According to rSCAN, a sheet of SnPtS2Se2 has an E_vac − E_VBM of 5.86 eV.

At the SevenNet-0 (machine-learned potential) level, MgFeCr₄O₈ in Imm2, orthorhombic (ε_[100] = +1.5%, uniaxial) shows an atomic volume of 11.1 A^3/atom.

According to PBE+D3(BJ), La5AgPb3 in P63/mcm has a theoretical band gap of 0.00 eV.

At the HSE06 level, TiSi₃O₈ in P3m1, trigonal shows a theoretical band gap of 6.05 eV.